{"formula": "VRh", "sg": "P4/mmm, No. 123", "case": "molybdenum-for-vanadium substitution, 1 in 16", "xc": "hybrid DFT (HSE06)", "density of states within about 0.4 eV of the Fermi level [states/eV per atom]": 0.705}
{"formula": "GeSb2Te4", "sg": "R3m, No. 160", "case": "zinc-for-germanium substitution, 1 in 4", "xc": "hybrid DFT (HSE06)", "remark": "doubtful: it includes the strain energy of another functional's geometry", "substitution energy [eV]": -0.75}
{"formula": "(1 0 0)-oriented MgAg2GeO4 surface", "sg": "I-4, No. 82", "case": "7.5 Å film", "xc": "DFT (LDA)", "electron affinity [eV]": 5.72}
{"formula": "h-BN", "sg": "P63/mmc", "case": "sheet, 3 layers", "xc": "DFT (r2SCAN)", "ionization potential [eV]": 6.08}